With r²SCAN, we obtain for the (011) surface of SrCa2Zn4 (Immm) (ending in half a plane of Sr over Zn) a surface energy of 0.83 J/m².

Calculations on Te vacancy in Cd3ZnTe4 (P-43m) with r²SCAN+rVV10 with HSE06 band edges yield a transition level above valence band (+2/0) of 0.61 eV, a transition level below conduction band (+2/0) of 1.10 eV, a transition level above valence band (0/-2) of 1.58 eV and a transition level below conduction band (0/-2) of 0.13 eV.

With HSE, we obtain for the (100) surface plane of double perovskite WCoBa2O6 (terminated by a half layer of Ba over O, from the bulk band edges) an ionization potential of 3.87 eV.

Calculations on the YFe$_{2}$B$_{2}$(001) surface (I4/mmm) (terminated by half a plane of Y over B) with r²SCAN yield a moment within spheres of topmost atoms (Fe) of 1.57 μB.

Calculations on a self-trapped hole in Na8GeAs4 (Fd-3m) with r²SCAN yield a trapping energy of 0.11 eV.

With r²SCAN, we obtain for the URuSb$_{2}$(001) surface (P4/nmm) (terminated by half a plane of Sb over U) a tensile surface stress averaged over directions of 0.7 N/m.

Calculations on the (001) surface of KVO2(SO4)·3H2O (P21) (ending in OH over O) with r²SCAN yield a calculated gap at face of 2.95 eV.

With r²SCAN+rVV10, we obtain for a self-trapped hole (STH) in Ca$_{3}$In$_{2}$As$_{4}$ (Pnnm) (remark: no self-trapped carrier was found) a trapping energy of 0.00 eV.

With r²SCAN, we obtain for the Sr$_{2}$Ca$_{2}$P$_{2}$O(001) surface (I4/mmm) (terminated by Sr over P) an outer atoms move out from slab middle (Sr) of -0.06 Å.

Calculations on the MgSiP$_{2}$(110) surface (Pna2$_{1}$) (terminated by MgP over Mg) with r²SCAN yield a calculated gap at face of 0.79 eV.

With r²SCAN, we obtain for a defect pair of substitutional magnesium on the hafnium site and substitutional silicon on the hafnium site in monoclinic HfO$_{2}$ a binding energy (positive if they attract) (Mg_Hf(-2) + Si_Hf(0) → Mg_Hf–Si_Hf(-2)) of 0.55 eV.

With r²SCAN with HSE06 band edges, we obtain for substitutional zirconium on the thulium site in Tm$_{3}$B$_{5}$O$_{12}$ (Pmna) (Wyckoff position 4e (0.13, 0, 0), at the chemical potential limit most favorable to the defect) a formation energy with Fermi level at valence band top (charge +1) of -3.74 eV, a formation energy with Fermi level at valence band top (charge 0) of 1.17 eV and a formation energy with Fermi level at valence band top (charge -1) of 8.26 eV.

With r²SCAN with HSE06 band edges, we obtain for substitutional fluorine on the oxygen site in titanite-type CaAlTaO$_{5}$ (Wyckoff position 4e (0, 0.07, 0.25), at the chemical potential limit most favorable to the defect) (remark: further charges may be stable) a formation energy with Fermi level in mid gap of -0.79 eV.

With r²SCAN, we obtain for a neutral thorium vacancy in CaCu5-type ThNi$_{5}$ (Th-rich regime) a defect formation energy of 5.32 eV.

With r²SCAN+rVV10, we obtain for the Cu$_{3}$In$_{3}$SiSe$_{8}$(102) surface (P$\bar{4}$) (terminated by Se over Cu and In$_{2}$Se$_{3}$) a work function of 5.11 eV.

With r²SCAN, we obtain for the (010) surface of beta-Zn2P2O7 (C2/m) (ending in Zn over 2 O, from the bulk band edges) an ionization potential of 7.17 eV.

Calculations on the (001) surface of Hf(SeO3)2 (P21/c) (ending in Se (out of SeO) over O, O (out of SeO) and O, from the bulk band edges) with r²SCAN yield an ionization potential of 6.89 eV.

With r²SCAN+rVV10, we obtain for Ca$_{3}$AsCl$_{3}$ (Pm$\bar{3}$m) a nearest neighbours (Ca–As) of 2.86 Å and a nearest neighbours (Ca–Cl) of 2.86 Å.

With r²SCAN, we obtain for the ScFeSi(101) surface (Pnma) (terminated by ScSi over Sc) a surface energy of 1.71 J/m².

With HSE, we obtain for a defect pair of substitutional oxygen on the nitrogen site and substitutional zinc on the gallium site in GaN a binding energy (positive if they attract) (Fermi level at the valence band's top) of 0.54 eV, a binding energy (positive if they attract) (Fermi level at mid-gap) of 0.87 eV, a binding energy (positive if they attract) (Fermi level at the conduction band's bottom) of 0.87 eV and a binding energy (positive if they attract) (between neutral defects) of 3.73 eV.

Calculations on the BaTeF$_{6}$(010) surface (Fdd2) (terminated by F over F, from the bulk band edges) with HSE yield an ionization potential of 9.60 eV.

Calculations on Nb$_{3}$TeICl$_{6}$ (P3m1) with r²SCAN+rVV10 yield a volume of 25.8 Å³ per atom.

Calculations on NpSe$_{3}$ (P2$_{1}$/m) with r²SCAN+rVV10 yield a calculated layer band gap of 0.00 eV and a calculated layer gap of one spin of 1.74 eV.

With r²SCAN, we obtain for a neutral scandium vacancy in Sc$_{6}$IrTe$_{2}$ (P$\bar{6}$2m) (Wyckoff position 3f at (0.39, 0, 0), in the Sc-rich limit) a unrelaxed formation energy of 1.51 eV.

Calculations on the normal spinel Mg$_{2}$TiO$_{4}$(110) surface (terminated by half a plane of MgO$_{2}$ over MgTiO$_{2}$) with r²SCAN yield an outer atoms move out from slab middle (Mg) of -0.23 Å.

Calculations on the Zr$_{2}$TiAl(111) surface (Fm$\bar{3}$m) (terminated by half a plane of Al over Zr) with r²SCAN yield a work function of 3.79 eV.

Calculations on a scandium interstitial in Sc$_{2}$TeS$_{2}$ (Immm) with r²SCAN+rVV10 with HSE06 band edges (remark: further charges may be stable) yield a zero phonon line (electron capture at charge +3) of 0.77 eV, a relaxation energy (electron capture at charge +3) of 0.11 eV, an emission peak if radiative (electron capture at charge +3) of 0.66 eV and an emission width at 300 K (electron capture at charge +3) of 0.18 eV.

With HSE, we obtain for a defect pair of substitutional gallium on the silicon site and substitutional sulfur on the carbon site in 4H-SiC a transition level above valence band (+1/0) of 2.97 eV and a transition level below conduction band (+1/0) of 0.17 eV.

Calculations on the CoAl$_{6}$Si$_{2}$(11$\bar{2}$0) surface (P$\bar{6}$2m) (terminated by Al over 2 Al and, on the other side, terminated by Al over 2 Al and CoSi$_{2}$) with r²SCAN yield a mean surface energy of 1.24 J/m² and a mean tensile surface stress averaged over directions of 1.0 N/m.

Calculations on a defect pair of substitutional aluminum on the lanthanum site and substitutional zirconium on the lanthanum site in hexagonal La$_{2}$O$_{3}$ (P$\bar{3}$m1) with HSE yield a binding energy (positive if they attract) (Al_La(0) + Zr_La(+1) → Al_La–Zr_La(+1)) of 0.32 eV and a binding energy (positive if they attract) (Al_La(0) + Zr_La(-1) → Al_La–Zr_La(-1)) of 0.55 eV.

Calculations on the AlSbO$_{4}$(100) surface (I4$_{1}$md) (terminated by O over AlSbO$_{2}$, from the bulk band edges) with HSE yield an electron affinity of 5.63 eV.

Calculations on the LiNbWO$_{6}$(110) surface (P$\bar{4}$2$_{1}$m) (terminated by O over 2 O, from the bulk band edges) with HSE yield an electron affinity of 4.60 eV.